Simulation summary

compound & method & shortest C–Ru bond length between adsorbate and surface [Å] & longest carbon-carbon bond length in the adsorbate [Å] & r_max(C–H), adsorbate-internal bonds [Å] \\
\hline
CCHCHCHCC/Ru(10-15) adsorption system & rev-vdW-DF2 & 2.02 & 1.45 & 1.10 \\